| Compound | Case | Functional | Remark | Log10 of the uptake rate on Ru(0001) over that on ZrO2 (150 °C) | Log10 of the uptake rate on Ru(0001) over that on ZrO2 (250 °C) | Log10 of the uptake rate on Ru(0001) over that on ZrO2 (350 °C) |
|---|---|---|---|---|---|---|
| uncovered Ru(0001) compared with hydroxyl-covered monoclinic ZrO$_{2}$($\bar{1}$11), bridging OH density 4.5 nm⁻² | initial uptake of tricarbonyl(trimethylenemethane)ruthenium after the inhibitor acetic acid (100 Pa; a layer with a one-molecule gap in each cell wherever it stays), p$_{precursor}$ = 10 Pa | transition-state theory on rev-vdW-DF2//r2SCAN+rVV10 (no better than guessing on published processes) | this method missed its lab check on sticking probabilities; first steps on ideal surfaces, not a film's selectivity; this approach missed its lab check on selectivity; uptake on Ru(0001) is rough; uptake on ZrO2 may be too low | -6.1 | -5.1 | -4.4 |